Computed values

formula & symmetry & system & theory & remark & result \\
\hline
Mg$_6$MnO$_8$ & Fm$\bar{3}$m & - & HSE06 & - & calculated widest band gap in the vicinity of the Fermi level 4.345 eV; calculated E$_{LUMO}$ − E$_{HOMO}$ 4.345 eV; max. atomic spin moment m$_s$ 2.779 Bohr magnetons \\
F$_5$LaMn & C2/c & Ca$_{\mathrm{La}}$ defect, substitution level 1/4 & r²SCAN+rVV10 & not the ground state & calculated widest band gap in the vicinity of the Fermi level 2.870 eV; calculated E$_{LUMO}$ − E$_{HOMO}$ 0.000 eV \\
Hg2SiS4 & I-4 & Ga substituting for Hg (site 2 of 2), 1 in 10 & HSE06 & - & calculated widest band gap in the vicinity of the Fermi level 2.188 eV; calculated E$_{LUMO}$ − E$_{HOMO}$ 0.000 eV \\
Ca4IrO6 & R-3c & Sb substituting for Ca (8-fold site), 1 in 16 & r2SCAN & doubtful: the cells may differ in a second way, such as a distortion that only some of them made, so their differences needn't come from the stated change & calculated widest band gap in the vicinity of the Fermi level 2.099 eV \\
As$_4$Cd$_5$Rb$_2$ & Cmcm & Ag$_{\mathrm{Cd}}$ defect (site 3 of 3), substitution level 1/20 & HSE06 & - & calculated widest band gap in the vicinity of the Fermi level 0.216 eV; calculated E$_{LUMO}$ − E$_{HOMO}$ 0.000 eV \\
Ga$_3$N$_2$P & Cm & Si$_{\mathrm{N}}$ defect (site 3 of 4), substitution level 1/12 & r²SCAN0 & doubtful & calculated widest band gap in the vicinity of the Fermi level 1.252 eV; calculated E$_{LUMO}$ − E$_{HOMO}$ 1.252 eV \\
BrCl$_3$Ta & Immm & V$_{\mathrm{Cl}}^{×}$ defect (1-fold site), calculated in a cell of 30 atoms & HSE06+D3(BJ) & - & calculated widest band gap in the vicinity of the Fermi level 1.286 eV; calculated E$_{LUMO}$ − E$_{HOMO}$ 0.866 eV; total spin magnetic moment of the cell 1 Bohr magnetons; max. atomic spin moment m$_s$ 0.357 Bohr magnetons \\
CaFeGaO$_4$ & Cmcm & - & DSH & - & calculated widest band gap in the vicinity of the Fermi level 5.508 eV; calculated E$_{LUMO}$ − E$_{HOMO}$ 5.508 eV; max. atomic spin moment m$_s$ 4.223 Bohr magnetons \\